formula	symmetry	theory	remark	mixing energy relative to YRu₂CP and YRu₂BP in the Cmcm structure [meV/atom]
BCP₂Ru₄Y₂	C2/m, monoclinic	HSE	doubtful: it includes the strain energy of another functional's geometry	-1.839